Calculated properties

Within r²SCAN, TiCoAl2 (Cmcm) is found to have a quadrupole coupling size (Co) of 22.9 MHz, a highest NQR line (Co) of 4.70 MHz, a field gradient Vzz (Al) of 1.72 ×10²¹ V/m², a field gradient's asymmetry (Al) of 0.09, a quadrupole coupling size (Al) of 6.11 MHz and a highest NQR line (Al) of 1.83 MHz. Within r²SCAN, NbZn3Ga3 (R-3m) is found to have a quadrupole coupling size (Zn) of 24.2 MHz, a highest NQR line (Zn) of 6.89 MHz, a field gradient Vzz (Ga) of -10.3 ×10²¹ V/m², a field gradient's asymmetry (Ga) of 0.38, a quadrupole coupling size (Ga) of 42.7 MHz and a highest NQR line (Ga) of 21.9 MHz. C32H24Cl2Cu2N4O6 (P-1) was studied in r2SCAN+rVV10, where its quadrupole coupling size (Cl) equals 9.62 MHz and its highest NQR line (Cl) equals 5.26 MHz. Within r2SCAN+rVV10, C28H24HgN2O2S2 (P-1) is found to have a quadrupole coupling size (O) of 8.70 MHz, a highest NQR line (O) of 2.53 MHz, a field gradient Vzz (S) of -22.1 ×10²¹ V/m², a field gradient's asymmetry (S) of 0.58, a quadrupole coupling size (S) of 37.0 MHz and a highest NQR line (S) of 19.5 MHz. Mg2Ni3Cu (R-3m) was studied in r²SCAN, where its quadrupole coupling size (Ni) equals 14.3 MHz, its highest NQR line (Ni) equals 7.87 MHz, its field gradient Vzz (Cu) equals -6.19 ×10²¹ V/m², its field gradient's asymmetry (Cu) equals 0.00, its quadrupole coupling size (Cu) equals 32.9 MHz and its highest NQR line (Cu) equals 16.5 MHz. Within r²SCAN, Hf2Co3Si (P6_3/mmc) is found to have a quadrupole coupling size (Co) of 15.0 MHz, a highest NQR line (Co) of 2.94 MHz, a field gradient Vzz (Si) of -1.81 ×10²¹ V/m² and a field gradient's asymmetry (Si) of 0.00. Ba2SrSi6 (P6/mmm) was studied in r²SCAN, where its quadrupole coupling size (Sr) equals 11.3 MHz, its highest NQR line (Sr) equals 1.88 MHz, its field gradient Vzz (Si) equals -3.16 ×10²¹ V/m² and its field gradient's asymmetry (Si) equals 0.17. LaCuAl5 (P4/mmm) was studied in r²SCAN, where its quadrupole coupling size (Cu) equals 3.87 MHz and its highest NQR line (Cu) equals 1.93 MHz. Within r2SCAN+U, SrCaCoF7 (Pnma) is found to have a quadrupole coupling size (Ca) of 1.66 MHz, a highest NQR line (Ca) of 0.352 MHz, a field gradient Vzz (Co) of 19.8 ×10²¹ V/m², a field gradient's asymmetry (Co) of 0.04, a quadrupole coupling size (Co) of 201 MHz and a highest NQR line (Co) of 43.1 MHz. Within r²SCAN, lapieite (CuNiSbS3) is found to have a quadrupole coupling size (Ni) of 34.9 MHz, a highest NQR line (Ni) of 17.6 MHz, a field gradient Vzz (Sb) of -22.5 ×10²¹ V/m², a field gradient's asymmetry (Sb) of 0.42, a quadrupole coupling size (Sb) of 296 MHz and a highest NQR line (Sb) of 85.9 MHz. ScCrTeO6 (P-31c) was studied in r2SCAN+U, where its quadrupole coupling size (O) equals 6.16 MHz and its highest NQR line (O) equals 1.66 MHz. Rb2NaCeF6 (I4/m) was studied in r2SCAN+U, where its quadrupole coupling size (Na) equals 0.296 MHz and its highest NQR line (Na) equals 0.148 MHz. Within r2SCAN+rVV10, Tl3ICl2 (Immm) is found to have a quadrupole coupling size (Cl) of 1.13 MHz and a highest NQR line (Cl) of 0.613 MHz. Ba2SrAl2Sb4 (C2/m) was studied in r2SCAN+rVV10, where its quadrupole coupling size (Sr) equals 42.2 MHz, its highest NQR line (Sr) equals 7.03 MHz, its field gradient Vzz (Al) equals -1.40 ×10²¹ V/m², its field gradient's asymmetry (Al) equals 0.06, its quadrupole coupling size (Al) equals 4.96 MHz and its highest NQR line (Al) equals 1.49 MHz. Within r²SCAN, NaPd3Sn2 (P6mm) is found to have a quadrupole coupling size (Pd) of 68.3 MHz, a highest NQR line (Pd) of 20.4 MHz, a field gradient Vzz (Sn) of -19.8 ×10²¹ V/m² and a field gradient's asymmetry (Sn) of 0.00. Within r²SCAN, K4La3BiO8 (R-3m) is found to have a quadrupole coupling size (Bi) of 11.0 MHz and a highest NQR line (Bi) of 1.83 MHz.